Calculated properties

[perturbation theory for the Raman spectrum (r2SCAN, on rev-vdW-DF2's modes)] tin(II) chloride fluoride [No. 62]: integrated intensity of the strongest Raman mode normalized to the total spectral area = 40 %